{"compound": "tetragonal Ni₂EuGe₂", "space_group": "I4/mmm", "method": "PBE", "average volume per atom [Å^3/atom]": 17.2}
{"compound": "tetragonal Hf₂Si₂PBr", "space_group": "P4mm", "method": "PBE", "average volume per atom [Å^3/atom]": 18.1}
{"compound": "monoclinic GaCuMg₄O₆", "space_group": "P2/m", "system": "at p = 2 GPa", "method": "SevenNet-l3i5 (machine-learned potential)", "average volume per atom [Å^3/atom]": 9.8}
{"compound": "monoclinic titanium orthosilicate (TiSiO₄)", "space_group": "P2", "method": "rigid-ion Morse (force field)", "average volume per atom [Å^3/atom]": 15.5}